Within DFT (PBEsol), the (110) surface of ScRhCoIn (F-43m) (11.0 Å film) (remark: doubtful) is found to have a density of states within about 0.2 eV of the Fermi level of 0.625 states/eV per atom.
The (110) surface of BaPdZnSb2 (P4/nmm) (7.1 Å film) was studied in r2SCAN meta-GGA, where its density of states within about 0.2 eV of the Fermi level equals 0.439 states/eV per atom.
Within MGGAC, the (110) surface of MgSc₂Hf (P4/mmm) (11.3 Å thin film) is found to have a density of states within about 0.2 eV of the Fermi level of 1.060 states/eV per atom.
Within DFT (PBEsol), the (010) surface of Sr₂ZnGeN (P2₁/m) (7.5 Å thin film) is found to have a density of states within about 0.2 eV of the Fermi level of 0.755 states/eV per atom.
Within MVS, a sheet of TaMoS3Se (Cm) (2 layers) is found to have a density of states within about 0.2 eV of the Fermi level of 0.450 states/eV per atom.
Within HSE06 hybrid DFT, the (010) surface of La₆GeTe₅ (C2/m) (20.2 Å thin film) is found to have a density of states within about 0.2 eV of the Fermi level of 0.465 states/eV per atom.
Within DFT (PBEsol), a (010) surface slab of Y₂CuTe (thickness: approx. 11 Å, indexing: ordered cell, substitution: Se for outermost Te) is found to have a density of states within about 0.2 eV of the Fermi level of 0.734 states/eV per atom.
The (001) surface of Co4Ni (Immm) (12.2 Å film) was studied in HSE06 hybrid DFT, where its density of states within about 0.2 eV of the Fermi level equals 0.367 states/eV per atom, its spin polarisation near the Fermi level equals -29.27 % and its largest spin moment on one atom equals 2.119 μB.
Within MS-B86bl, Sr₄Mg₅La (P4/mmm) is found to have a density of states within about 0.2 eV of the Fermi level of 0.949 states/eV per atom.
Within r2SCAN meta-GGA, the (100) surface of Y₂IrSi₂ (P4/mbm) (9.7 Å thin film) is found to have a density of states within about 0.2 eV of the Fermi level of 0.621 states/eV per atom.
Within r2SCAN meta-GGA, the (110) surface of Ti₂Ag₃ (P4/nmm) (7.1 Å thin film) is found to have a density of states within about 0.2 eV of the Fermi level of 0.697 states/eV per atom, a spin polarisation near the Fermi level of 34.36 % and a largest spin moment on one atom of 1.351 μB.
Within DFT-LDA, the (001) surface of Y4CoPd (C2/c) (10.2 Å film) is found to have a density of states within about 0.2 eV of the Fermi level of 1.152 states/eV per atom.